Simulation summary

[DD-PBE0 on HSE06 geometries] Si, Cu on a lattice site, charge -2, spin 1/2, about Cs symmetry, nucleus: Cu with 4 Si at 2.27 to 2.31 Å, part of the defect, 2.31 Å from the atom with the most spin: net unpaired spin inside the atomic Voronoi polyhedron = 0.203 electrons